DFT results

## half-Heusler LiInSn in F-43m, cubic, (1 1 0) surface plane, 7.1 Å slab
PBE results
remark: doubtful: it includes the strain energy of another functional's geometry
surface energy per unit area: 0.50 J/m2

## alpha-quartz beryllium fluoride in P3121, trigonal, (0001) surface plane, 7.0 Å slab
LDA results
remark: doubtful: it includes the strain energy of another functional's geometry
surface energy per unit area: 1.36 J/m2

## B1 hafnium nitride, (0 0 1) surface plane, 9.0 Å slab
PBE results
remark: doubtful: it includes the strain energy of another functional's geometry
surface energy per unit area: 1.49 J/m2

## zinc-blende InP in F-43m, (110) surface, 12.4 Å film
Vashishta (force field) results
surface energy per unit area: 0.60 J/m2
expt.: surface energy 0.86 J/m² ((110) face, fracture surface energy)

## TiTa2Si6 in C222, orthorhombic, (0 0 1) surface plane, 6.6 Å slab
PET-MAD-S 1.6 (machine-learned potential) results
surface energy per unit area: 2.32 J/m2

## MoSBr in F-43m, cubic, (0 0 1) surface plane, 15.1 Å slab
PBE results
surface energy per unit area: 0.25 J/m2

## MnPtAs in F-43m, cubic, (1 1 0) surface plane, 4.2 Å slab
PBEsol results
surface energy per unit area: 1.26 J/m2

## TaNO in C2/m, (110) surface, 11.1 Å film
MACE-MPA-0 (machine-learned potential) results
surface energy per unit area: 0.85 J/m2